Simulation summary

## MgAl3SiP5 (C222)
r2SCAN+rVV10 results
net magnetic moment μ: 0.00 μB per atom

## lanthanum oxytelluride (P$\bar{3}$m1)
HSE06 results
net magnetic moment μ: 0.00 μB per atom

## ThCr2Si2-type Ru$_{2}$BaAs$_{2}$ (I4/mmm)
r2SCAN results
net magnetic moment μ: 0.00 μB per atom

## AgTaI6 (R-3)
r2SCAN+rVV10 results
net magnetic moment μ: 0.00 μB per atom

## SnGeTe2 (Fd-3m)
r2SCAN+rVV10 results
net magnetic moment μ: 0.00 μB per atom

## VSi$_{2}$N$_{4}$ (P6$_{3}$/mmc)
r2SCAN+rVV10 results
remark: the magnetic order is undecided
net magnetic moment μ: 0.14 μB per atom

## GaInMg$_{3}$Te$_{4}$ (I$\bar{4}$m2)
r2SCAN+rVV10 results
net magnetic moment μ: 0.00 μB per atom

## Mo$_{2}$ScLuC$_{4}$ (P$\bar{3}$m1)
r2SCAN results
net magnetic moment μ: 0.00 μB per atom